PNO (I2_12_12_1, No. 24), (010) biaxial strain, ε = -1%
functional: r2SCAN
longest center-to-vertex distance in the O coordination polyhedron: 1.588 Å
(010) out-of-plane strain: 0.046 %

α-PbO2-type GeO2 (Pbcn), +0.75% biaxial strain in the (001) plane
functional: r2SCAN
longest center-to-vertex distance in the O coordination polyhedron: 1.950 Å
(001) out-of-plane strain: -0.513 %

LaLu3O6 (Pmn2_1, No. 31), (100) biaxial strain, ε = -1%
functional: r2SCAN
longest center-to-vertex distance in the O coordination polyhedron: 2.931 Å
(100) out-of-plane strain: 0.635 %

Sr2Ta2O7 (Cmcm, No. 63)
functional: r2SCAN
longest center-to-vertex distance in the O coordination polyhedron: 2.154 Å

Sr2CuO3 (Immm)
functional: r2SCAN
longest center-to-vertex distance in the O coordination polyhedron: 1.964 Å

Ba2LaTaO6 (C2/m), -3% biaxial strain in the (001) plane
functional: r2SCAN
longest center-to-vertex distance in the O coordination polyhedron: 2.000 Å
(001) out-of-plane strain: 3.145 %

alpha-Bi2SeO5
functional: r2SCAN+D3(BJ)
longest center-to-vertex distance in the O coordination polyhedron: 2.441 Å

HfSnO4 (Cmmm, No. 65)
functional: r2SCAN
longest center-to-vertex distance in the O coordination polyhedron: 2.081 Å

ordered Mg0.5Zn0.5O (Cmmm, No. 65), (001) biaxial strain, ε = +1%
functional: r2SCAN
longest center-to-vertex distance in the O coordination polyhedron: 2.014 Å
(001) out-of-plane strain: -0.975 %

HfO2 (Pca2_1, No. 29)
functional: r2SCAN
longest center-to-vertex distance in the O coordination polyhedron: 2.244 Å

Ga2O3 (Pbcn), +1% uniaxial strain along [001]
functional: HSE06
longest center-to-vertex distance in the O coordination polyhedron: 2.115 Å
avg. transverse strain εT: -0.280 %

BiGaO3 (Cm, No. 8), at a pressure of 3 GPa
functional: r2SCAN
longest center-to-vertex distance in the O coordination polyhedron: 1.964 Å
relative change in volume ΔV/V0: -3.260 %

SnSiO4 (Cmmm), at 5 GPa
functional: r2SCAN
longest center-to-vertex distance in the O coordination polyhedron: 2.268 Å
relative change in volume ΔV/V0: -1.841 %

LaLuNb2O8 (Cm), -2% biaxial strain in the (001) plane
functional: r2SCAN
longest center-to-vertex distance in the O coordination polyhedron: 2.397 Å
(001) out-of-plane strain: 1.840 %

monoclinic AlNbO4
functional: r2SCAN
longest center-to-vertex distance in the O coordination polyhedron: 2.190 Å

BaNb2O6 (C2/m), -1.6% uniaxial strain along [001]
functional: HSE06
longest center-to-vertex distance in the O coordination polyhedron: 2.182 Å
avg. transverse strain εT: 0.282 %